Relaxed structures from a DFT study of interstitial H at the As core of the Lomer edge dislocation in GaAs (F-43m)

They can include metastable forms and reference structures, such as a clean host or a free molecule. Learned potentials proposed many of the starting structures, and made any amorphous part.

The defect in the dipole's cell (As280Ga280H, charge -1), relaxed in r2SCAN:
561
Lattice="19.9079 -20.1493 -2.0116 19.9108 20.1493 1.9971 0 0 16.0337" pbc="T T T"
As 30.525 -4.736 -0.207
Ga 19.957 -18.003 -0.005
As 22.05 -16.564 -0.008
As 18.084 -16.506 -0.002
Ga 24.436 -12.282 -0.01
Ga 20.443 -12.25 -0.007
Ga 16.544 -12.148 -0.004
Ga 12.63 -11.987 -0.003
As 26.512 -10.882 -0.013
As 18.53 -10.759 -0.005
As 22.454 -10.813 -0.009
As 10.615 -10.68 -0.002
As 14.636 -10.685 -0.004
Ga 8.633 -6.68 -0.002
Ga 12.597 -6.679 -0.004
Ga 16.496 -6.569 -0.004
Ga 20.366 -6.479 -0.007
Ga 24.382 -6.471 -0.007
Ga 28.54 -6.314 -0.026
Ga 32.511 -6.315 -0.028
As 10.615 -5.366 -0.003
As 6.728 -5.229 -0.002
As 14.502 -5.229 -0.004
As 18.351 -5.041 -0.007
As 22.314 -5.031 -0.008
As 26.354 -4.986 -0.009
As 34.696 -4.986 -0.011
Ga 9.398 -1.241 -0.004
Ga 11.832 -1.242 -0.003
Ga 5.559 -0.824 -0.001
Ga 15.671 -0.823 -0.006
Ga 1.552 -0.743 0.001
Ga 19.679 -0.742 -0.005
Ga 23.707 -0.698 -0.005
Ga 37.343 -0.698 -0.01
Ga 27.755 -0.614 0.008
Ga 33.296 -0.613 0.007
Ga 30.525 -3.423 1.899
As 19.558 -19.405 1.998
Ga 18.296 -15.095 2.002
Ga 22.262 -15.141 1.997
As 20.332 -13.672 1.998
As 24.349 -13.737 1.994
As 16.474 -13.525 2
Ga 18.53 -9.365 1.999
Ga 22.457 -9.368 1.996
Ga 26.512 -9.381 1.985
Ga 30.525 -9.386 1.986
Ga 10.615 -9.338 2.002
Ga 14.625 -9.339 2.001
As 8.606 -8.022 2.002
As 12.623 -8.022 2.001
As 16.576 -7.938 2
As 20.469 -7.904 1.997
As 24.462 -7.932 1.995
As 28.516 -7.858 1.968
Ga 10.615 -4.033 2.001
Ga 6.845 -3.867 2.002
Ga 14.386 -3.867 2
Ga 18.157 -3.628 1.997
Ga 22.126 -3.598 1.995
Ga 26.219 -3.52 1.985
Ga 34.831 -3.521 1.983
As 8.791 -2.516 2
As 12.439 -2.517 2.001
As 5.123 -2.217 2.002
As 16.107 -2.216 1.998
As 20.043 -2.15 1.997
As 24.05 -2.119 1.996
As 36.999 -2.119 1.991
As 28.216 -2.028 1.99
As 32.834 -2.029 1.988
Ga 8.186 1.91 2.001
Ga 13.045 1.91 1.998
Ga 4.059 2.099 2.004
Ga 17.172 2.099 1.998
Ga 21.183 2.146 1.999
Ga 25.112 2.211 2.006
Ga 35.939 2.212 2
Ga 28.794 2.666 1.988
Ga 32.258 2.666 1.987
As 10.615 3.108 1.999
As 6.244 3.468 2.001
As 14.987 3.468 1.998
As 19.09 3.585 1.998
As 23.056 3.642 2.002
As 26.771 3.923 1.997
As 34.28 3.924 1.995
As 30.526 4.266 1.995
Ga 8.604 7.725 1.998
Ga 12.629 7.724 1.997
Ga 16.705 7.867 1.998
Ga 20.698 7.899 1.998
Ga 24.596 8 1.997
Ga 28.511 8.161 1.996
As 10.616 9.25 1.996
As 14.628 9.267 1.997
As 18.686 9.335 1.998
As 22.61 9.39 1.997
As 26.504 9.463 1.997
Ga 24.646 13.58 1.996
Ga 16.76 13.678 2.002
Ga 20.774 13.67 1.999
As 18.827 15.118 1.997
As 22.79 15.107 1.997
Ga 19.951 -18.006 4.002
As 22.046 -16.567 4
As 18.075 -16.514 4.003
Ga 24.437 -12.28 3.996
Ga 20.443 -12.25 4.002
Ga 16.543 -12.148 4.005
Ga 12.629 -11.987 4.007
As 26.514 -10.879 3.99
As 18.53 -10.759 4.003
As 22.454 -10.814 4
As 10.615 -10.68 4.007
As 14.636 -10.685 4.005
Ga 8.633 -6.68 4.007
Ga 12.597 -6.679 4.005
Ga 16.497 -6.568 4.004
Ga 20.369 -6.478 4.001
Ga 24.382 -6.468 3.997
Ga 28.475 -6.379 3.982
Ga 32.575 -6.379 3.981
As 10.614 -5.366 4.005
As 6.727 -5.229 4.006
As 14.503 -5.228 4.004
As 18.354 -5.041 4.002
As 22.317 -5.03 4
As 26.357 -4.976 3.994
As 34.692 -4.976 3.992
As 30.525 -4.851 3.961
Ga 9.398 -1.241 4.005
Ga 11.832 -1.241 4.005
Ga 5.554 -0.824 4.007
Ga 15.675 -0.824 4.002
Ga 1.542 -0.745 4.008
Ga 19.688 -0.744 4.002
Ga 23.726 -0.702 4
Ga 37.324 -0.701 3.995
Ga 27.818 -0.637 3.995
Ga 33.233 -0.636 3.993
As 7.751 0.528 4.005
As 13.479 0.528 4.002
As 3.68 0.693 4.008
As 17.55 0.694 4.001
As 21.581 0.744 4.001
As 25.619 0.816 4.002
As 35.433 0.817 3.997
As 29.281 1.333 3.999
As 31.77 1.333 3.998
Ga 10.616 4.636 4.003
Ga 6.406 4.912 4.005
Ga 14.826 4.911 4.002
Ga 18.879 5.008 4.002
Ga 22.845 5.053 4.006
Ga 26.681 5.295 4.001
Ga 34.37 5.296 3.998
Ga 30.526 5.564 4
As 8.583 6.216 4.002
As 12.649 6.215 4.001
As 16.791 6.412 4.001
As 20.809 6.476 4.003
As 24.666 6.623 4.001
As 28.518 6.828 4.001
As 32.534 6.829 3.999
Ga 14.63 10.767 3.995
Ga 18.685 10.78 4.004
Ga 22.611 10.784 4.002
Ga 26.516 10.809 4.001
As 16.679 12.216 4.004
As 20.671 12.245 4.002
As 24.565 12.211 4.001
As 12.625 12.291 3.978
Ga 22.984 16.521 4.001
Ga 19.015 16.551 4.001
As 21.098 17.999 4.001
As 19.556 -19.406 6.007
Ga 18.295 -15.097 6.005
Ga 22.261 -15.142 6.003
As 20.331 -13.674 6.004
As 24.349 -13.737 5.999
As 16.474 -13.526 6.009
Ga 18.53 -9.364 6.007
Ga 22.457 -9.367 6.003
Ga 26.504 -9.393 5.997
Ga 30.525 -9.4 5.994
Ga 10.615 -9.338 6.011
Ga 14.626 -9.339 6.009
As 8.606 -8.022 6.011
As 12.623 -8.021 6.009
As 16.577 -7.938 6.008
As 20.47 -7.903 6.005
As 24.464 -7.93 6.002
As 28.511 -7.875 5.992
Ga 10.615 -4.033 6.009
Ga 6.844 -3.867 6.01
Ga 14.386 -3.866 6.008
Ga 18.16 -3.628 6.006
Ga 22.131 -3.598 6.005
Ga 26.224 -3.527 6.002
Ga 34.826 -3.527 6
Ga 30.526 -3.378 5.979
As 8.791 -2.516 6.009
As 12.439 -2.517 6.009
As 5.121 -2.217 6.011
As 16.109 -2.216 6.006
As 20.047 -2.15 6.006
As 24.058 -2.12 6.005
As 36.991 -2.12 6
As 28.223 -2.029 6.004
As 32.827 -2.029 6.003
Ga 8.184 1.909 6.009
Ga 13.046 1.909 6.006
Ga 4.056 2.097 6.011
Ga 17.175 2.097 6.005
Ga 21.188 2.143 6.006
Ga 25.127 2.198 6.008
Ga 35.925 2.199 6.002
Ga 28.793 2.666 6.007
Ga 32.259 2.667 6.005
As 10.615 3.107 6.006
As 6.242 3.467 6.008
As 14.989 3.466 6.005
As 19.094 3.583 6.006
As 23.066 3.634 6.007
As 26.771 3.923 6.006
As 34.28 3.924 6.003
As 30.526 4.265 6.006
Ga 8.603 7.723 6.005
Ga 12.63 7.723 6.004
Ga 16.703 7.868 6.004
Ga 20.698 7.899 6.007
Ga 24.597 8 6.006
Ga 28.512 8.161 6.006
As 10.616 9.248 6
As 14.626 9.27 6
As 18.686 9.334 6.007
As 22.611 9.39 6.006
As 26.505 9.463 6.005
Ga 24.644 13.581 6.005
Ga 16.76 13.68 6.006
Ga 20.772 13.67 6.006
As 18.824 15.119 6.006
As 22.787 15.107 6.005
Ga 19.955 -18.004 8.009
As 22.049 -16.565 8.007
As 18.08 -16.51 8.009
Ga 20.442 -12.251 8.009
Ga 24.434 -12.285 8.004
Ga 16.544 -12.148 8.012
Ga 12.63 -11.988 8.015
As 26.51 -10.887 8
As 18.53 -10.759 8.011
As 22.454 -10.814 8.007
As 10.615 -10.681 8.015
As 14.636 -10.685 8.013
Ga 8.633 -6.68 8.015
Ga 12.597 -6.679 8.013
Ga 16.497 -6.568 8.012
Ga 20.369 -6.478 8.01
Ga 24.381 -6.471 8.007
Ga 28.476 -6.379 7.997
Ga 32.575 -6.38 7.997
As 10.614 -5.366 8.014
As 6.727 -5.228 8.014
As 14.503 -5.228 8.013
As 18.354 -5.041 8.011
As 22.318 -5.03 8.01
As 26.357 -4.98 8.008
As 34.692 -4.98 8.006
As 30.525 -4.854 7.988
Ga 9.398 -1.241 8.013
Ga 11.832 -1.241 8.013
Ga 5.554 -0.825 8.015
Ga 15.676 -0.824 8.011
Ga 1.541 -0.745 8.017
Ga 19.69 -0.745 8.01
Ga 23.728 -0.703 8.011
Ga 37.322 -0.703 8.007
Ga 27.82 -0.639 8.02
Ga 33.231 -0.639 8.019
As 7.75 0.528 8.014
As 13.479 0.528 8.011
As 3.679 0.693 8.016
As 17.551 0.694 8.009
As 21.583 0.743 8.01
As 25.621 0.814 8.013
As 35.431 0.816 8.008
As 29.281 1.331 8.014
As 31.77 1.332 8.012
Ga 10.616 4.635 8.009
Ga 6.405 4.911 8.012
Ga 14.826 4.91 8.009
Ga 18.879 5.007 8.008
Ga 22.846 5.051 8.009
Ga 26.681 5.295 8.011
Ga 34.37 5.295 8.009
Ga 30.526 5.562 8.012
As 8.582 6.215 8.009
As 12.649 6.215 8.008
As 16.791 6.411 8.007
As 20.81 6.475 8.01
As 24.666 6.623 8.009
As 28.518 6.827 8.01
As 32.533 6.828 8.008
Ga 14.637 10.756 8.006
Ga 18.684 10.781 8.011
Ga 22.611 10.785 8.009
Ga 26.515 10.81 8.009
As 16.677 12.219 8.01
As 20.671 12.246 8.01
As 24.564 12.211 8.009
As 12.63 12.275 8.002
Ga 22.981 16.521 8.01
Ga 19.01 16.551 8.011
As 21.094 17.999 8.01
As 19.566 -19.403 10.014
Ga 18.296 -15.096 10.014
Ga 22.262 -15.141 10.012
As 20.332 -13.673 10.013
As 24.349 -13.737 10.01
As 16.475 -13.525 10.017
Ga 18.53 -9.365 10.015
Ga 22.457 -9.367 10.011
Ga 26.502 -9.397 10.004
Ga 30.525 -9.401 10.004
Ga 10.615 -9.338 10.019
Ga 14.625 -9.339 10.017
As 8.606 -8.023 10.019
As 12.623 -8.022 10.017
As 16.576 -7.938 10.016
As 20.469 -7.904 10.013
As 24.463 -7.932 10.011
As 28.505 -7.883 10
Ga 10.615 -4.033 10.018
Ga 6.845 -3.867 10.018
Ga 14.386 -3.867 10.017
Ga 18.158 -3.628 10.015
Ga 22.129 -3.598 10.015
Ga 26.224 -3.525 10.017
Ga 34.826 -3.525 10.015
Ga 30.523 -3.383 10.029
As 8.791 -2.515 10.017
As 12.439 -2.516 10.018
As 5.122 -2.217 10.02
As 16.108 -2.216 10.015
As 20.045 -2.15 10.015
As 24.055 -2.121 10.016
As 36.994 -2.12 10.011
As 28.216 -2.031 10.027
As 32.832 -2.031 10.026
Ga 8.185 1.91 10.017
Ga 13.045 1.91 10.014
Ga 4.058 2.098 10.019
Ga 17.173 2.098 10.013
Ga 21.185 2.145 10.013
Ga 25.117 2.205 10.015
Ga 35.935 2.206 10.009
Ga 28.793 2.662 10.027
Ga 32.258 2.661 10.025
As 10.615 3.108 10.015
As 6.243 3.468 10.017
As 14.987 3.467 10.014
As 19.091 3.584 10.013
As 23.06 3.638 10.013
As 26.771 3.921 10.014
As 34.28 3.922 10.012
As 30.526 4.262 10.016
Ga 8.602 7.72 10.013
Ga 12.631 7.719 10.012
Ga 16.707 7.864 10.012
Ga 20.699 7.898 10.014
Ga 24.597 8 10.013
Ga 28.511 8.161 10.013
As 10.616 9.243 10.011
As 14.63 9.262 10.009
As 18.686 9.334 10.014
As 22.611 9.39 10.013
As 26.504 9.463 10.013
Ga 24.644 13.581 10.013
Ga 16.761 13.678 10.016
Ga 20.772 13.67 10.015
As 18.823 15.119 10.016
As 22.787 15.108 10.014
Ga 19.958 -18.002 12.018
As 22.051 -16.564 12.017
As 18.083 -16.508 12.019
Ga 20.443 -12.25 12.018
Ga 24.436 -12.281 12.014
Ga 16.545 -12.148 12.02
Ga 12.63 -11.987 12.022
As 26.512 -10.881 12.014
As 18.531 -10.759 12.02
As 22.455 -10.813 12.016
As 10.615 -10.681 12.023
As 14.637 -10.685 12.021
Ga 8.633 -6.68 12.023
Ga 12.597 -6.679 12.021
Ga 16.496 -6.569 12.02
Ga 20.367 -6.479 12.017
Ga 24.385 -6.467 12.015
Ga 28.473 -6.395 12.011
Ga 32.576 -6.395 12.009
As 10.614 -5.366 12.022
As 6.728 -5.229 12.023
As 14.502 -5.229 12.021
As 18.352 -5.041 12.019
As 22.315 -5.031 12.019
As 26.355 -4.976 12.025
As 34.695 -4.976 12.023
As 30.525 -4.92 11.987
Ga 9.398 -1.241 12.021
Ga 11.832 -1.241 12.022
Ga 5.558 -0.824 12.023
Ga 15.672 -0.823 12.019
Ga 1.549 -0.743 12.024
Ga 19.682 -0.743 12.018
Ga 23.715 -0.697 12.017
Ga 37.335 -0.696 12.012
Ga 27.783 -0.637 12.045
Ga 33.267 -0.637 12.043
As 7.753 0.529 12.022
As 13.477 0.529 12.019
As 3.684 0.695 12.024
As 17.546 0.695 12.018
As 21.573 0.746 12.018
As 25.602 0.825 12.015
As 35.449 0.827 12.01
As 29.28 1.315 12.023
As 31.771 1.315 12.021
Ga 10.616 4.636 12.019
Ga 6.406 4.911 12.021
Ga 14.826 4.911 12.018
Ga 18.878 5.008 12.018
Ga 22.845 5.053 12.018
Ga 26.68 5.294 12.019
Ga 34.372 5.295 12.016
Ga 30.526 5.564 12.018
As 8.582 6.215 12.019
As 12.649 6.215 12.018
As 16.79 6.412 12.018
As 20.808 6.476 12.018
As 24.666 6.623 12.018
As 28.517 6.827 12.017
As 32.534 6.828 12.016
Ga 14.64 10.752 12.013
Ga 18.685 10.781 12.019
Ga 22.611 10.784 12.017
Ga 26.515 10.809 12.017
As 16.678 12.217 12.02
As 20.672 12.245 12.018
As 24.565 12.211 12.017
As 12.636 12.265 12.01
Ga 22.983 16.521 12.018
Ga 19.013 16.551 12.022
As 21.096 17.999 12.019
H 30.527 -1.837 12.336
Ga 30.527 -2.936 13.516
As 19.569 -19.402 14.024
Ga 18.297 -15.095 14.024
Ga 22.263 -15.141 14.021
As 20.332 -13.672 14.022
As 24.35 -13.736 14.019
As 16.475 -13.525 14.025
Ga 18.53 -9.365 14.024
Ga 22.458 -9.366 14.02
Ga 26.508 -9.387 14.02
Ga 30.525 -9.39 14.012
Ga 10.615 -9.338 14.027
Ga 14.626 -9.339 14.025
As 8.606 -8.022 14.027
As 12.623 -8.022 14.025
As 16.576 -7.938 14.025
As 20.469 -7.903 14.022
As 24.464 -7.93 14.02
As 28.51 -7.871 14.027
Ga 10.615 -4.033 14.026
Ga 6.848 -3.868 14.027
Ga 14.383 -3.867 14.025
Ga 18.147 -3.628 14.023
Ga 22.102 -3.598 14.022
Ga 26.159 -3.519 14.038
Ga 34.893 -3.52 14.036
As 8.793 -2.515 14.025
As 12.437 -2.516 14.026
As 5.128 -2.216 14.028
As 16.102 -2.215 14.023
As 20.028 -2.148 14.023
As 24.014 -2.116 14.023
As 37.036 -2.116 14.018
Ga 8.186 1.91 14.026
Ga 13.044 1.911 14.023
Ga 4.06 2.099 14.028
Ga 17.171 2.099 14.022
Ga 21.182 2.147 14.022
Ga 25.115 2.208 14.021
Ga 35.937 2.209 14.014
Ga 28.794 2.662 14.02
Ga 32.257 2.663 14.017
As 10.615 3.108 14.024
As 6.245 3.468 14.026
As 14.986 3.468 14.023
As 19.089 3.585 14.023
As 23.057 3.64 14.023
As 26.771 3.921 14.023
As 34.28 3.922 14.02
As 30.526 4.264 14.022
Ga 8.602 7.723 14.023
Ga 12.631 7.722 14.022
Ga 16.704 7.867 14.022
Ga 20.698 7.898 14.023
Ga 24.596 8.001 14.022
Ga 28.511 8.161 14.021
As 10.616 9.245 14.022
As 14.628 9.267 14.023
As 18.686 9.335 14.023
As 22.61 9.39 14.022
As 26.504 9.464 14.021
Ga 24.645 13.58 14.021
Ga 16.758 13.682 14.024
Ga 20.774 13.67 14.022
As 18.827 15.119 14.025
As 22.789 15.107 14.022
As 28.094 -2.008 14.058
As 32.958 -2.008 14.057
As 7.753 0.529 16.031
As 13.476 0.529 16.028
As 3.686 0.695 16.033
As 17.544 0.696 16.027
As 21.57 0.747 16.027
As 25.588 0.834 16.037
As 35.464 0.836 16.031
As 29.278 1.32 16.023
As 31.774 1.321 16.022
Ga 10.616 4.637 16.028
Ga 6.407 4.912 16.03
Ga 14.825 4.912 16.027
Ga 18.878 5.009 16.027
Ga 22.844 5.053 16.028
Ga 26.68 5.295 16.026
Ga 34.372 5.295 16.023
Ga 30.526 5.565 16.024
As 8.583 6.216 16.028
As 12.649 6.216 16.027
As 16.79 6.413 16.027
As 20.808 6.476 16.028
As 24.665 6.624 16.026
As 28.517 6.827 16.026
As 32.535 6.828 16.024
Ga 14.634 10.762 16.029
Ga 18.683 10.782 16.028
Ga 22.611 10.785 16.026
Ga 26.515 10.809 16.026
As 16.677 12.219 16.028
As 20.671 12.245 16.027
As 24.565 12.211 16.025
As 12.631 12.279 16.036
Ga 22.994 16.52 16.026
Ga 19.04 16.551 16.029
As 21.113 18.001 16.027
